| Formula | Space group | System | Functional | IP [eV] |
|---|---|---|---|---|
| Ga₄ZnAs₄S | R3m | (11-20) surface plane, 6.0-Å-thick slab | HISS+SOC | 5.78 |
| BaSbO₂Cl | Cmcm | (100) surface plane, 5.8-Å-thick slab | r2SCAN | 6.26 |
| Cd₄BeTe₅ | Imm2 | (100) surface plane, 8.9-Å-thick slab | r2SCAN | 5.59 |
| PdRb₂H₂ | I4/mmm | (001) surface plane, 12.7-Å-thick slab | r2SCAN | 1.86 |
| Al6PAs5 | C2 | (100) surface, 6.0 Å film | r2SCAN | 5.71 |
| HfLa₂CaO₆ | P2₁/c | (010) surface plane, 9.0-Å-thick slab | HSE06 | 6.17 |
| CrLaS₃ | Pnma | (010) surface plane, 5.7-Å-thick slab | HSEsol | 5.90 |
| HgScRbBr₆ | P312 | (11-20) surface plane, 7.1-Å-thick slab | r2SCAN | 7.31 |